## SiO2 [C2], +2% biaxial strain in the (001) plane, other dimensions held
GGA-PBE results
remark: doubtful
total energy per atom referenced to zero strain: 5.550 meV atom⁻¹

## ordered Hf0.75Zr0.25O2 [Amm2], +1.6% uniaxial strain along [100], other dimensions held
GGA-PBE results
conduction-band effective mass: 0.86 m_e

## PtGe3Se3Te [P4/mmm], +1% uniaxial strain along [110]
r²SCAN results
total energy per atom referenced to zero strain: 0.470 meV atom⁻¹
tension-positive uniaxial stress: 0.766 GPa

## B2 MgAg [Pm-3m], at 4 GPa
GGA-PBEsol results
lattice constant a: 3.230 Å
density: 6.516 g/cm3
nearest-neighbor distance averaged over all atoms: 2.797 Å
shortest Ag–X distance (X in the first shell): 2.797 Å
maximum first-shell Ag–neighbour separation r_max: 2.797 Å
(V − V_0)/V_0: -4.727 %
experiment: MgAg (beta', Pm-3m) at ambient pressure: density 6.07 g/cm³ (single crystal, 200 K); MgAg (B2, Pm-3m) at ambient pressure: a = 3.32 Å